Simulation summary

Ru2B3 [P6_3/mmc, No. 194], substitutional Bi on the Ru site, 1 in 16 | SOGGA11 | density of states within about 0.4 eV of the Fermi level 0.298 states/eV per atom
GeSeTe [C2], neutral Te-on-Se antisite, 36-atom cell, from the pure elements | DFT-HSE06 (remark: doubtful: it includes the strain energy of another functional's geometry) | defect formation energy 0.5 eV
Ti5Si3 [I4/mcm, No. 140], substitutional Ge on the Si site (10-fold site), 1 in 12 | r²SCAN+rVV10 | density of states within about 0.4 eV of the Fermi level 0.977 states/eV per atom
WMo2ReSe8 [Pm] | rVV10 | density of states within about 0.4 eV of the Fermi level 0.517 states/eV per atom | shear modulus (Hill average) 25.74 GPa | Young's modulus (Hill average) 63.88 GPa | Poisson's ratio (Hill average) 0.241